First-principles data

1. TlAl7P8S32 (space group I-4): HSE06+D3 calculated E_gap 3.04 eV
2. TlZrF₇ (space group P2₁/c): DFT-PBEsol calculated E_gap 3.31 eV